First-principles data

r2SCAN run on ZnCu2SiSeS3 (Cm) finished: me* = 0.23 m_0
HSE06 run on lead copper scandium sulfide (PbCuScS3) (Cmcm) finished: calculated smallest direct band-gap energy Eg,dir = 2.36 eV, calculated electronic band gap Eg with SOC included = 1.74 eV, calculated direct band gap with SOC = 2.26 eV